At the transition-state theory with Eckart tunneling on r2SCAN-D4//ωB97X-D3(BJ) level, the gas-phase formation of Hf(SiHCl$_{2}$)F$_{3}$ and HF from HfF$_{4}$ and SiH$_{2}$Cl$_{2}$ by silylation (remark: not checked against measurements) shows a log10 of the rate constant in cm³ molecule⁻¹ s⁻¹ (100 °C, high-pressure limit) of -40.7, a log10 of the rate constant in cm³ molecule⁻¹ s⁻¹ (200 °C, high-pressure limit) of -34.9, a log10 of the rate constant in cm³ molecule⁻¹ s⁻¹ (300 °C, high-pressure limit) of -31.2 and a log10 of the rate constant in cm³ molecule⁻¹ s⁻¹ (400 °C, high-pressure limit) of -28.6.

At the HSE06 hybrid DFT level, the point defect V$_\text{Ti}$ in rutile O$_{2}$Ti (space group P4$_{2}$/mnm) (charge -3, spin 1/2, about C1 symmetry, nucleus: O with 2 Ti at 1.98 to 1.99 Å, with the most spin) (remark: this charge is never the stable one) shows a net p spin on the atom (in its PAW sphere) of 0.696 electrons.

According to LC-ωPBE-D3(BJ)/SMD//B3LYP-D4, F⁻-assisted hydrolysis of the Si–N bond in the silicon nitride cluster model Si(OH)$_{3}$-N(SiH$_{3}$)$_{2}$ in aqueous solution (3 extra explicit H2O, [etchant] = 1 M, associative alternative to the lowest pathway found) (remark: this method missed its lab check; ωB97M-V's Si-N barriers are far below those from measured etch rates) has a Gibbs energy barrier at 25 °C (largest rise from the reactants or any minimum reached first) of 103.3 kJ/mol.

At the r2SCAN meta-GGA level, decohesion at a (111) layer of osmium atoms substituting for copper in Cu (space group Fm$\bar{3}$m) (osmium sheet concentration 4.52/nm², equivalent to 1 in every 4 primitive planar cells, neutral supercell, split at an interlayer distance of 2.06 Å and then relaxed, Os on the exposed face) shows a Bader charge of Os of -0.42 e, a shortest Os-Cu distance of 2.512 Å and a height of Os above the outermost host atom of -0.10 Å.

According to ωB97X-D3(BJ), gaseous Ni(dmap)2 (dmap: 1-dimethylamino-2-propoxide) has a dipole moment of 0.41 D.

At the r2SCAN+rVV10 level, CF$_{2}$ on the fluorinated rutile SnO$_{2}$(110) surface carrying 4.7 terminal and 4.7 bridging F atoms per nm² (adsorbed as the whole molecule, 0.78 per square nanometre) (remark: at best metastable, as a reacted form is lower in r2SCAN+rVV10; a bond of the surface opens) shows a shortest bond from adsorbate C to surface Sn of 2.23 Å, a shortest bond from adsorbate C to surface F of 1.53 Å and a largest change in C-F bond length on adsorption of -0.007 Å.

At the r2SCAN meta-GGA level, HfRh (space group Pm$\bar{3}$m) (r2SCAN-optimized geometry) (remark: the lattice has imaginary phonons at 295 K in one or more functionals) shows a product ρλ of resistivity and mean free path (constant mean free path) of 6.21 ×10⁻¹⁶ Ω m².

At the transition-state theory on rev-vdW-DF2//r2SCAN+rVV10 level, the reaction Ru(dmbd)(CO)3 → Ru(dmbd)(CO)2* + CO* (Ru(dmbd)(CO)3 = tricarbonyl(2,3-dimethylbutadiene)ruthenium) at a full inhibitor layer of trimethoxy(propyl)silane (bound by Si(nPr)(OMe)3 → SiC5H13O2* + CH3O*; 1.7 per nm²) on bare (100) face of TiN (1.78 nm² supercell, gas pressure 10 Pa) (remark: not checked against measurements; an unconfirmed saddle; with estimated vibrations) shows a log10 of the reverse rate constant in s⁻¹ (250 °C) of 6.5.